DFT results

HSE06 predicts that interstitial Mn in HfZrO4 (P-1) (an ordered alloy) (remark: a lower state may be missing; this method missed its lab check on levels) has an E_ZPL (electron capture, initial charge +3) of 3.21 eV, a Franck-Condon shift d_FC for capture of an electron by a center of charge +3 of 1.16 eV, a vertical emission energy for radiative electron capture by the +3 state of 2.04 eV and a full width at half maximum of the emission band at 300 K for electron capture at charge +3 of 0.69 eV.